Calculated properties

r2SCAN+rVV10 run on Ir2Si3Te3 [R-3] finished: bulk modulus K = 119 GPa